Simulation summary

ZrWO5 (space group P1)
functional: DFT (PBE)
ΔE relative to the Amm2 configuration: -34.08 meV/atom

In4Al2B2Sb3As5 (space group Pm)
functional: SCAN
remark: doubtful: it includes the strain energy of another functional's geometry
ΔE relative to the Amm2 configuration: 10.76 meV/atom

Zn4Te2SSe (space group C2), C2 order
functional: PBE+D4
remark: doubtful: it includes the strain energy of another functional's geometry
ΔE relative to the Amm2 configuration: -2.572 meV/atom

ordered In0.75Ga0.25P (space group P-43m)
functional: MACE-MPA-0 (machine-learned potential)
ΔE relative to the Amm2 configuration: -7.420 meV/atom

ScPb2TaO6 (space group Pmm2), Pmm2 order with 67% unlike pairs
functional: HSE06 hybrid DFT
remark: doubtful: it includes the strain energy of another functional's geometry
ΔE relative to the Amm2 configuration: 0.026 meV/atom

MnFePtNi5 (space group Immm)
functional: DFT-LDA
remark: doubtful: it includes the strain energy of another functional's geometry
ΔE relative to the Amm2 configuration: 0.315 meV/atom

ordered Sc0.5In0.5N (space group P4/mmm)
functional: PET-OMat-S (machine-learned potential)
ΔE relative to the Amm2 configuration: 12.20 meV/atom

CoNi2B3 (space group C2/m)
functional: DFT-LDA
remark: doubtful: it includes the strain energy of another functional's geometry
ΔE relative to the Amm2 configuration: -1.632 meV/atom

PbSi3C4 (space group P-43m)
functional: HSE06 hybrid DFT
remark: doubtful: it includes the strain energy of another functional's geometry
ΔE relative to the Amm2 configuration: -33.03 meV/atom

Ta3CN2 (space group Imm2)
functional: DFT-LDA
remark: doubtful: it includes the strain energy of another functional's geometry
ΔE relative to the Amm2 configuration: 4.056 meV/atom